- Li2WF6 (P312): DFT-r2SCAN (remark: doubtful: the average over energy may be far from the value at the Fermi level itself, and can even change the other way) density of states within about 0.4 eV of the Fermi level 0.843 states/eV per atom
- ZnInGeAs3 (Cm), -1.5% biaxial strain in the (001) plane: MACE-MPA-0 (machine-learned potential) energy relative to the unstrained cell 2.689 meV/atom, mean in-plane stress, positive in tension -1.135 GPa
- TiMoCN (R3m): PET-OMAD-S (machine-learned potential) lowest optical phonon at the zone centre (negative if imaginary) 191.0 cm⁻¹
- AsCoCu (P4/nmm): MACE-MPA-0 (machine-learned potential) formation energy -0.14 eV/atom
- I2Sr2Te (R-3m): DD-PBE0 theoretical smallest direct gap 4.770 eV
- Al2TeO6 (P-31m), -3% biaxial strain in the (11-20) plane: DFT-HSE06 lattice constant a 4.670 Å, lattice constant c 4.100 Å, density 5.811 g/cm³, mean distance to the nearest neighbour 1.847 Å, shortest distance from Al to its first shell of neighbours 1.837 Å, longest distance from Al to its first shell of neighbours 1.897 Å
- Au7AgCuSn3 (Imm2), +1.2% uniaxial strain along [010]: HISS density of states within about 0.4 eV of the Fermi level 0.258 states/eV per atom
- Al4Cu3Ru (Cmmm): vdW-DF2 density of states within about 0.2 eV of the Fermi level 0.336 states/eV per atom